{"compound": "Ni2In-type Mn2Sn", "system": "uniaxial strain ∥ [1-100]: +1%", "method": "DFT-PBE", "mean density of states in a window of roughly ±0.2 eV centred on EF [states/eV per atom]": 0.626, "largest local magnetic moment (spin contribution) [μB]": 3.034, "E_strain [meV/atom]": 0.569, "σ_uniaxial (tensile > 0) [GPa]": 1.170}
{"compound": "ZrSnSe4", "space_group": "C2/m", "system": "uniaxial strain ∥ [001]: -1%", "method": "r²SCAN+D3(BJ)", "E_strain [meV/atom]": 0.626, "σ_uniaxial (tensile > 0) [GPa]": -0.786}
{"compound": "Al", "method": "PET-OMat-S (machine-learned potential)", "bulk modulus [GPa]": 76, "experiment": "bulk modulus 75 GPa (293 K)"}
{"compound": "Ta2MoCo9", "space_group": "R-3m", "system": "uniaxial strain ∥ [0001]: -0.8%", "method": "PET-OMat-S (machine-learned potential)", "atomic volume [Å³ per atom]": 12}
{"compound": "TiTaS4", "space_group": "P-3m1", "method": "rev-vdW-DF2", "softest optical mode frequency at q = 0 (negative if unstable) [cm⁻¹]": 36.19}
{"compound": "ZrMoSe4", "system": "two-dimensional crystal, εyy = +2%, other strain components zero, y in-plane and ⊥ shortest lattice vector", "method": "PET-OMAD-S (machine-learned potential)", "E_strain [meV/atom]": 2.897, "uniaxial stress (tension positive) [N/m]": 1.339}
{"compound": "Rb2PbO3", "space_group": "Cmc21", "system": "with the lattice vectors of Cs2PbO3", "method": "vdW-DF-cx", "calculated electronic band gap [eV]": 1.2}
{"compound": "GeSb2Se4", "space_group": "I-4m2", "method": "DFT (LDA)", "remark": "without LO-TO splitting", "maximum zone-center phonon frequency (no LO-TO splitting) [cm⁻¹]": 145}
{"compound": "Li8VO6", "space_group": "R-3", "method": "DFT (LDA)", "largest local magnetic moment (spin contribution) [μB]": 0.885}
{"compound": "trigonal Te", "space_group": "P3221", "method": "PET-MAD-S 1.6 (machine-learned potential)", "softest optical mode frequency at q = 0 (negative if unstable) [cm⁻¹]": 83.23}
{"compound": "Y2SiGeO7", "space_group": "Cm", "system": "uniaxial strain ∥ [010]: -3%", "method": "DFT-r2SCAN", "first-shell Y bond distance (max.) [Å]": 2.333, "mean strain normal to the load axis [%]": 0.928}
{"compound": "ZnGeN2", "space_group": "R3m", "method": "DFT-PBEsol", "cell length a [Å]": 3.186, "lattice constant c [Å]": 15.76, "calculated density [g/cm3]": 5.968, "mean NN distance [Å]": 1.880}
{"compound": "BaH2", "space_group": "Pnma", "system": "uniaxial strain ∥ [100]: +1.2%", "method": "HSE06@PBE", "calculated direct band gap [eV]": 4.402}
{"compound": "Mo4S2Se3Te3", "space_group": "Pm", "system": "+1.5% uniaxial strain along [100]", "method": "PBE+D3(BJ)", "cell length a [Å]": 6.037, "b-axis lattice constant [Å]": 3.287, "lattice constant c [Å]": 12.72, "calculated density [g/cm3]": 7.028, "mean NN distance [Å]": 2.557, "minimum distance from Se to its nearest neighbors [Å]": 2.514}
{"compound": "Mg3CdO4", "space_group": "Pm-3m", "system": "-2% biaxial strain in the (001) plane", "method": "DFT-PBEsol", "calculated density [g/cm3]": 4.992, "mean NN distance [Å]": 2.154, "minimum distance from O to its nearest neighbors [Å]": 2.154, "first-shell O bond distance (max.) [Å]": 2.235, "lattice strain perpendicular to the (001) planes [%]": 1.685}
{"compound": "GaAlCO", "space_group": "P3m1", "system": "at 10 GPa", "method": "RPBE", "remark": "doubtful: the average over energy may be far from the value at the Fermi level itself, and can even change the other way", "mean density of states in a window of roughly ±0.2 eV centred on EF [states/eV per atom]": 0.108}